DFT results

crystal, symmetry, case, theory, remark, result
initially unpassivated ruthenium (0001) surface with oxygen adsorbed to an areal density of 15.9 atoms/nm², -, "reaction H2O(g) → O(surface) + H2(g), 0.76 nm² cell", RPBE//r2SCAN+rVV10, r2SCAN+rVV10 missed its lab check, "integral reaction energy at this coverage, averaged from zero coverage 0.59 eV"
alpha-GeTe, R3m, "Nb on Ge's site, with the pure elements as reservoirs", HSE, a hybrid suits this metal reservoir poorly; not checked against measurements, formation energy for EF in the middle of the band gap 0.10 eV; favoured charge state with the Fermi energy at the middle of the band gap 0.00 e; formation energy E_f of the defect with charge +1 for a Fermi level at the top of the valence band -0.07 eV; formation energy E_f of the defect with charge 0 for a Fermi level at the top of the valence band 0.10 eV
4H-carborundum, "P6_3mc, #186", "silicon vacancy defect next to substitutional boron on the silicon site, on the hexagonal site of Si and the hexagonal site of Si, net spin 1 μB at charge 0 and 0 μB at charge -1", HISS, the same atoms are lower as another defect; may be a broken-symmetry spin state; the spin is unsure; such values missed their lab check, "E(q = 0, Req of q = -1) − E(q = 0, Req of q = 0) 0.55 eV; Huang–Rhys factor in charge state 0, starting from the geometry of charge state -1 13; effective phonon energy at charge 0, 0/-1 configuration coordinate 37 meV; E(q = -1, Req of q = 0) − E(q = -1, Req of q = -1) 0.92 eV; Huang–Rhys factor in charge state -1, starting from the geometry of charge state 0 15; effective phonon energy at charge -1, 0/-1 configuration coordinate 60 meV"
Si(001)/SiO2/HfO2 structure with aluminum incorporated in the gate dielectric, -, mean line of the regular Si atoms inside the amorphous SiO2 on the channel's lower face in a stack, PBEsol on HSE06 geometries, one small model of the interface; the frozen core made Si's shifts 12% too large in test molecules, site-to-site standard deviation of the initial-state Si 2p binding energy shift 0.36 eV
bare W(110), -, "reaction HfCp(NMe2)3 → Hf(C5H5)(NMe2)2* + NMe2* (HfCp(NMe2)3 = (cyclopentadienyl)tris(dimethylamido)hafnium) at a full inhibitor layer of acetic acid (bound by AcOH → C2H3O2* + ½ H2; 7.4 per nm²), 1.48 nm² cell, gas at 10 Pa", transition-state theory on rev-vdW-DF2//r2SCAN+rVV10, "not checked against measurements; from a constrained structure, not a true saddle; the inhibitors move aside, over an unknown barrier; with estimated vibrations", log10 of the forward rate constant from the adsorbed state (s⁻¹) at 250 °C -67.7
Mn substituting for Al at the metastable form of the Σ5 (310)[001] symmetric tilt grain boundary in θ-CuAl2, -, one solute atom per 0.91 nm², GGA-PBEsol, not checked against measurements, "ΔW_sep per solute atom (Rice-Wang), solute at the most stable site of either fracture surface, negative for embrittlement 0.34 eV"
removal of one iodine atom from an isolated CClI2 molecule to leave CClI, -, -, CCSD(T)//ωB97X-D3(BJ), not checked against measurements, 0 K bond dissociation energy 1.69 eV
c-boron nitride, -, "nitrogen vacancy defect, charge 0, spin 1/2, about D2d symmetry, nucleus: B with 3 N at 1.53 to 1.60 Å, with the most spin, mean of 4 alike", PBEsol on HSE06 geometries, -, isotropic ¹¹B hyperfine coupling constant 109 MHz; ¹¹B anisotropic hyperfine constant b (A∥ = a + 2b) 13.0 MHz; atomic spin population (Voronoi partitioning) 0.185 electrons
product complex of the gas-phase reaction Hf(CH3)2Cp2 + SiH(OSiH3)3 → HfH(CH3)Cp2 + Si(CH3)(OSiH3)3, -, singlet; second reactant: a molecular model of a hydride; surface modeled: silica, ωB97X-D3(BJ), -, "entropy with respect to the infinitely separated reactants (298 K, 1 bar) -189.5 J/(mol K); total Hirshfeld charge of the reactant 1 fragment 0.18 e"
gas-phase electron-impact dissociative ionization SeO(OH) + e⁻ → OH⁺ + SeO + 2e⁻, -, -, r2SCAN-D4//ωB97X-D3(BJ), not checked against measurements, thermodynamic threshold (T = 0 K) 15.53 eV
a-InGaZnO (In:Ga:Zn = 5:1:3), -, "Zn atom (neighbours O at 1.94, 1.94, 1.96 and 2.04 Å; nearest metal Zn at 2.97 Å), defect-free, quenched sample 2", r2SCAN ΔSCF, not checked against measurements; a learned potential made the glass, Zn 2p core-level shift (CLS) from the mean Zn binding energy in the pristine film -0.18 eV
O on N's site in a stack of amorphous HfO2 between TaN(001) electrodes with 4.8 more O per nm², -, "0.9 Å from the electrode's outer plane at interface 1, at a site bonded to 1 Hf + 5 Ta, 8.0×10¹³ per cm²", GGA-PBEsol, one site in one model; not checked against measurements, "E_form (EF = electrode Fermi level, μ referenced to molecular O2 and N2) -1.32 eV"